Q: What does MACE-MPA-0 (machine-learned potential) give for W2MoN3 [R32] (R32 order with 42% unlike pairs)?
A: The energy relative to the R32 ordering with 67% unlike pairs is -2.621 meV/atom.